First-principles data

## O replacing one Si atom at a depth of 3.5 Å in Ni-terminated δ-Ni2Si(100), indexed with b < a < c
BEEF-vdW on rescaled rev-vdW-DF2 geometries results
remark: the same calculation in rev-vdW-DF2 missed its lab check on pure metals; the clean slab may be magnetic
E_sub (O from H2O(g) − H2(g), Si to Si(s)): 3.98 eV

## w-AlN with 6.25% O on the anion sublattice and 2.08% compensating vacancies on the cation sublattice, zero stress, Al47N45O3 supercell, homogeneous polarization switching via the layered hexagonal phase
r²SCAN+rVV10 results
half of the polarisation reversal 2P_s along the c-axis: 130.8 μC/cm2
mean displacement of the anion sublattice relative to the cation sublattice: 1.168 angstrom
path-averaged Z* per anion: -2.89 e

## intermediate in the aqueous cleavage of the Ge-Si bond of GeH2(SiH3)-SiH3 (a cluster model of SiGe) by HF with H3O⁺, 3 further explicit waters, etchant at 1 mol/L, its parts already together, direct path with no adduct; at this point: with the bond broken and a new group on the center
ωB97M-V/SMD//B3LYP-D4 results
Wiberg bond index of the Ge–Si bond to the leaving group: 0.08
central Ge atomic charge (IAO): 0.67 e
q_IAO(leaving Si): -0.28 e
Ge-F Wiberg bond order (new bond): 0.50

## underdense amorphous InGaZnO4 of density 5.53 g/cm³, O atom (of a hydroxyl; neighbours Zn at 1.96 Å (which has 5 O), In at 2.12 Å (4 O); H at 0.967 Å; 0.97 Å from the defect) at interstitial H (charge -1; as a hydroxyl; nearest metals Zn at 2.4 Å, Ga at 2.5 Å, In at 2.5 Å, In at 2.8 Å and Ga at 3.2 Å)
LAK on r²SCAN geometries results
remark: such values missed their lab check; a learned potential made the glass; metals trap two of the electrons, and in HSE06 such forms are almost never as stable as charge +1; includes a lasting rearrangement of the glass
C_Q (e²qQ/h) of ¹⁷O: -6.62 MHz
quadrupolar asymmetry parameter ηQ: 0.64

## reaction iPr-dad* → CH3CH(CH3)NCHCHNC(CH3)CH3* + H* on Al/Co-terminated CoAl(110), iPr-dad: 1,4-diisopropyl-1,4-diazabutadiene
RPBE//rev-vdW-DF2 results
remark: not checked against measurements
surface reaction energy ΔE, each adsorbate in its own cell: 0.03 eV

## the gas-phase dissociation ZrCl4(SMe2) → ZrCl3(SMe2) + Cl
r²SCAN-D4//ωB97X-D3(BJ) results
remark: not checked against measurements
energy required to break the bond at T = 0 K: 4.75 eV

## ruthenium metal (space group No. 194), Au impurity on the (0001) surface, type-B close-packed step (triangular microfacet) of the unreconstructed (01-19) vicinal face, alternating A and B steps at a mean spacing of 10.5 Å, Au coverage of one per 8.1 Å of step, with respect to Au replacing a first-layer Ru atom in the center of the terrace
r²SCAN+rVV10 on rescaled PBEsol geometries results
remark: not checked against measurements
substitutional site energy at a step-edge Ru position: -0.15 eV
substitutional site energy at a surface-layer Ru position at the step bottom: 1.11 eV
energy of the adatom site at the step, with the extra Ru atom at its bulk chemical potential: 0.04 eV
energy of the terrace adatom site, with the extra Ru atom at its bulk chemical potential: 0.59 eV

## bare NiAl(110), Cl atom (bonded to Al and 2 Ni of the surface) of reacted SiCl4 (split into Cl3Si (on Al and Ni) and Cl (on Al and Ni)), coverage 1.08 per nm²
RPBE ΔSCF on r²SCAN+rVV10 geometries results
remark: not checked against measurements; other products may be lower
Cl 2p3/2 binding energy shift relative to Cl bonded to Si in gas-phase SiCl4 (work function of the adsorbate-free surface added): -3.09 eV

## diamond cubic silicon, Mg_i center, lowest formation energy configuration for each q
HSE results
remark: unreliable, as a carrier is only weakly bound; a charge isn't stable at this strain
formation energy change ΔE_form of the defect in charge state 0 for a -1.5% hydrostatic change in cell volume: 94 meV
ΔE_form (-2% biaxial strain, (001) plane, q = 0): 33 meV
ΔE_form (+2% biaxial strain, (001) plane, q = 0): -362 meV
change in defect formation energy at -1% strain under uniaxial stress along [110], charge state 0: 13 meV
change in defect formation energy at +1% strain under uniaxial stress along [110], charge state 0: -111 meV

## an O vacancy with added H near the interface of amorphous Al2O3 on amorphous InGaZnO4, 1.2 Å into the amorphous Al2O3 from interface 1
r²SCAN results
remark: one site in one model; includes a wider rearrangement of the stack; a lower structure may be missing; the passivant doesn't stay bonded at the defect; binding against interstitial H probably comes from the glass's unlike sites, not an attraction; not checked against measurements
binding energy (positive if bound) relative to interstitial H 5.2 Å into the amorphous Al2O3, Fermi level at mid-gap of amorphous InGaZnO4: 0.33 eV

## gaseous GaH, name: gallium monohydride
ωB97M-V without VV10//ωB97X-D3(BJ) results
net dipole moment: 0.55 D

## gas-phase dissociative ionization e⁻ + SeH(OtBu) → Se(OtBu) + H⁺ + 2 e⁻
PBE0-D3(BJ)//ωB97X-D3(BJ) results
remark: not checked against measurements
thermochemical threshold Eth(0 K): 16.48 eV

## an isolated pair of neutral V and Sb atoms, lowest electronic state found, head-on collision, by centre-of-mass energy
scalar-relativistic MP2 results
remark: not checked against measurements
internuclear separation at closest approach for E = 1000 eV: 0.611 angstrom
internuclear separation at closest approach for E = 3000 eV: 0.428 angstrom

## BPSG oxide with atomic ratios B/Si = 3/14 and P/Si = 2/14 (simulation cell Si28B6P4O75), reaction B-O + HCl → B-Cl + H-O of one molecule with one B-O bond, at a representative 1.38 Å B–O bond, attacked B coordinated by 3 O, leaving O by 1 B and 1 P, B–O–P angle 142°
r²SCAN+rVV10 results
remark: this method missed its lab check on reaction energies; the glass is a bond-switching model
overall reaction energy from the free gas molecule and guest-free glass to the product (negative if downhill): 0.51 eV

## reaction [SiF(OH)3] + HF ⇌ [SiF2(OH)2(H2O)] in aqueous solution
ωB97M-V/SMD//B3LYP-D4 with 12 explicit outer waters results
remark: not checked against measurements, and ωB97M-V/SMD's mean absolute error on binding constants is 1.8 log units
log K value for the reaction at 25 °C: 0.4
standard Gibbs free energy change for the reaction at 25 °C: -2.0 kJ mol⁻¹

## reaction SiBr2I2⁺(g, rearranged) → SiBrI2⁺(g) + Br(g)
ωB97M-V//ωB97X-D3(BJ) results
remark: not checked against measurements
ΔE_diss(0 K): 1.60 eV

## alpha-gallium(III) nitride, V_Ga-H_i complex, lowest formation energy configuration for each q
HSE results
remark: not checked against measurements
double acceptor level (-/2-) above Ev: 1.77 eV
∂(ε(-1/-2) − E_VBM)/∂P: 1 meV/GPa
linear pressure coefficient of E_CBM − ε(-1/-2): 37 meV/GPa

## sapphire (aluminium oxide), Cl_O-V_O complex, lowest formation energy configuration for each q
HSE results
remark: the supercell may bias an open shell's anisotropy; not checked against measurements
lowest principal elastic dipole moment at charge 0 (positive sign: defect expands the lattice): 16.3 eV
intermediate eigenvalue of the elastic dipole tensor in charge state 0 (positive for lattice expansion): 24.3 eV
P1 in the 0 charge state (elastic dipole principal values ordered P1 ≥ P2 ≥ P3, positive for dilatation of the crystal): 26.2 eV

## c-boron arsenide, N_As center, each chemical potential set to the energy per atom of the pure element
rev-vdW-DF2 with HSE06 band edges results
remark: not checked against measurements
formation energy with the Fermi level at midgap: 0.93 eV
equilibrium charge state for a mid-gap Fermi level: 0.00 e

## reaction Ir(acac)3(g) + 15/2 H2(g) → Ir(s) + 6 CO(g) + 9 CH4(g), acac: acetylacetonate
RPBE//rev-vdW-DF2 results
remark: this method missed its lab check, putting depositions too far uphill
reaction energy (electronic): -3.91 eV
ΔG_rxn (200 °C, each gas at 1 bar): -9.07 eV
ΔG_rxn (300 °C, each gas at 1 bar): -10.21 eV
ΔG_rxn (400 °C, each gas at 1 bar): -11.31 eV

## short-circuited Mo(110)/Pca2_1-Hf0.5Zr0.5O2(001)/Mo(110) heterostructure, 8 cation planes thick, ordered alloy, at -2% biaxial strain, bcc Mo strained to fit the film, abrupt single-domain model, polarization counted from cubic fluorite, planes counted from the interface that the polarization points away from
r²SCAN+rVV10 results
remark: not checked against measurements
out-of-plane polar cation–anion displacement in cation layer 2: 0.29 angstrom
out-of-plane polar cation–anion displacement in cation layer 3: 0.31 angstrom
out-of-plane polar cation–anion displacement in cation layer 4: 0.31 angstrom
out-of-plane polar cation–anion displacement in cation layer 5: 0.31 angstrom
out-of-plane polar cation–anion displacement in cation layer 6: 0.32 angstrom
out-of-plane polar cation–anion displacement in cation layer 7: 0.32 angstrom

## gaseous HfCl3(NCO), name: trichloro(isocyanato)hafnium
ωB97M-V//ωB97X-D3(BJ) results
N(2p) character of the hole left by vertical ionisation: 50 %
O(2p) character of the hole left by vertical ionisation: 28 %
Cl(3p) character of the hole left by vertical ionisation: 19 %
hole-orbital RMS radius (vertical ionisation): 2.1 angstrom

## cyclo[CH2CH2CH2CH2CHCH] adsorbed on Si-terminated tetragonal WSi2(112)
detailed balance with unit sticking on r²SCAN+rVV10//rev-vdW-DF2 results
remark: the same calculation in rev-vdW-DF2 missed its lab check on binding energies
common logarithm of the desorption rate coefficient k_des in s⁻¹ at 200 °C: 2.2
common logarithm of the desorption rate coefficient k_des in s⁻¹ at 300 °C: 4.9
common logarithm of the desorption rate coefficient k_des in s⁻¹ at 400 °C: 6.8

## the gas-phase reaction Se(OMe)2 + H2O → Se(OH)(OMe) + MeOH
transition-state theory on ωB97M(2)//PBE0-D3(BJ) results
remark: not checked against measurements; the barrier from the reactants' complex may be much higher
log10(k_obs/s⁻¹) under pseudo-first-order conditions, 100 Pa co-reactant, 200 °C: -11.0
log10(k_obs/s⁻¹) under pseudo-first-order conditions, 100 Pa co-reactant, 300 °C: -8.7
log10(k_obs/s⁻¹) under pseudo-first-order conditions, 100 Pa co-reactant, 400 °C: -7.0

## SiH3OCH(CH2N(CH3)2)(CH3)* → SiH2OCH(CH2N(CH3)2)(CH3)* + H* on the Si-terminated NiSi2(111) surface
rev-vdW-DF2 results
remark: not checked against measurements
surface reaction energy ΔE, each adsorbate in its own cell: -0.88 eV

## gas-phase reaction Hf(CH3)2Cp2 + Si(NH2)4 → Hf(NHSi(NH2)3)(CH3)2Cp + CpH, second reactant: a molecular model of an amino group; surface modeled: silicon nitride
ωB97M-V//ωB97X-D3(BJ) results
remark: not checked against measurements; the new group bends back onto the metal, which a surface may not allow
H(products) − H(reactants) at 298 K: 41.6 kJ mol⁻¹
ΔG_rxn (100 °C, 1 bar): 36.8 kJ mol⁻¹
ΔG_rxn (200 °C, 1 bar): 36.4 kJ mol⁻¹
ΔG_rxn (300 °C, 1 bar): 36.2 kJ mol⁻¹
ΔG_rxn (400 °C, 1 bar): 36.1 kJ mol⁻¹

## the gas-phase dissociation Si(O)MeF⁺ → Si(O)Me⁺ + F
ωB97M-V//ωB97X-D3(BJ) results
remark: not checked against measurements
ΔE_diss(0 K): 4.12 eV

## substitutional Ag on the Sc site at the Σ5 (210)[001] symmetric tilt grain boundary in L1₂-ordered Al3Sc, 1 solute atom per 1.12 nm²
r²SCAN results
remark: not checked against measurements
change in Griffith work of interfacial separation per solute atom (Rice-Wang, negative if embrittling), solute at the energetically preferred site on either fracture surface: -0.26 eV
change in work of separation per area, solute in the most favourable surface site on either side of the fracture: -0.04 J m⁻²
surface segregation energy from a substitutional site in bulk Al3Sc, solute at its most stable site on either fracture surface (negative if bound): -1.32 eV

## 4H-silicon carbide, F_C center, hexagonal C site, spin moment 1 μB in charge state 0 and 0 μB in charge state -1, metastable in charge state 0
HSE results
remark: such energies were too low in their lab check
vertical photoionization energy for electron emission from charge state -1: 0.73 eV
classical (Franck-Condon) emission energy for radiative hole capture at charge -1: 2.41 eV

## sodium–gallium neutral-atom pair in isolation, zero of energy at infinitely separated atoms, lowest electronic state obtained
scalar-relativistic LDA results
remark: not checked against measurements
V(r = 1 Å): 53.24 eV
V(r = 1.1 Å): 33.68 eV
V(r = 1.2 Å): 22.04 eV
V(r = 1.3 Å): 14.89 eV
V(r = 1.4 Å): 10.30 eV
V(r = 1.5 Å): 7.233 eV

## H* + MoCl5* → HCl* + MoCl4* on Si-terminated tetragonal MoSi2(112)
RPBE//rev-vdW-DF2 results
remark: this method puts whole depositions too far uphill
surface reaction energy ΔE, each adsorbate in its own cell: 1.03 eV

## amorphous HfO2 with 6.7 OH groups/nm², O atom (bonded to C, and to Hf of the surface; accepting an H bond from O) of intact adsorbed hexafluoroacetylacetone (enol), at a coverage of 0.84/nm²
r²SCAN ΔSCF on r²SCAN+rVV10 geometries results
remark: not checked against measurements; one small patch, and a learned potential made the glass; at best metastable, as a reacted form is lower; a bond of the surface opens
core-level O 1s binding-energy shift (relative to O bonded to C in gaseous Hhfac): -2.27 eV
initial-state part of the O 1s shift (relative to O bonded to C in gaseous Hhfac): -1.09 eV
final-state (screening) part of the O 1s shift (relative to O bonded to C in gaseous Hhfac): -1.18 eV